First-principles data

| Compound | System | Method | Remark | Initial-state Zn 1s binding-energy shift (relative to its element's mean in the defect-free film) [eV] | Initial-state Zn 1s binding-energy shift (relative to the same atom without the defect) [eV] |
|---|---|---|---|---|---|
| a-InGaZnO<sub>4</sub> (cooling rate 270 K/ps) | Zn atom (bonded to 5 O; 3.38 Å from the defect) at an O vacancy holding one H (charge -1; as H on metal; the missing O was bonded to 1 In, 1 Ga and 2 Zn; nearest metals Ga at 1.7 Å, Zn at 1.9 Å, In at 2.1 Å, Zn at 2.2 Å and Zn at 3.4 Å) | DFT-r2SCAN | not checked against measurements; a learned potential made the glass; metals trap two of the electrons, and in HSE06 such forms are almost never as stable as charge +1; without the cell's charged background, about 0.2 eV higher per unit of positive charge; with the core hole its sign may differ | -0.46 | -0.11 |
| a-Ga-Zn-O (cation ratio Ga:Zn = 1:2) | Zn atom (bonded to 4 O; 3.68 Å from the defect) at an O vacancy holding two H (charge +2; as one H on metal and a hydroxyl; the missing O was bonded to 1 Ga and 3 Zn; nearest metals Ga at 1.7 Å, Zn at 2.1 Å, Zn at 2.3 Å, Zn at 2.9 Å and Ga at 3.4 Å) | DFT-r2SCAN | not checked against measurements; a learned potential made the glass; without the cell's charged background, about 0.2 eV higher per unit of positive charge; with the core hole its sign may differ | -0.01 | 0.06 |